Simulation summary

The niobium-fluorine pair (Nb(Zr)–F(O)) in baddeleyite (zirconium(IV) oxide) (charge +1, spin 1/2, on the O site with 3 Zr at a mean 2.09 Å, about C1 symmetry, nucleus: Zr with 7 O at 2.05 to 2.29 Å, 3.37 Å from the atom with the most spin) was studied in DFT-HSE06 (remark: hardly checked against measurements for such a metal; the isotropic part is numerically unsure by about 3 MHz; the isotropic part lacks core polarization), where its smallest-magnitude principal value of the ⁹¹Zr hyperfine tensor equals -6.13 MHz, its A(⁹¹Zr) principal value (middle in magnitude) equals -6.56 MHz and its A(⁹¹Zr) principal value (largest in magnitude) equals -8.20 MHz.